Simulation summary

Within r2SCAN+rVV10 with HSE06 band edges, Au on Mo's site in 2H-MoS2 [P63/mmc] is found to have a no. of unpaired electrons for defect charge +1 of 0.00, a no. of unpaired electrons for defect charge 0 of 1 and a no. of unpaired electrons for defect charge -2 of 1.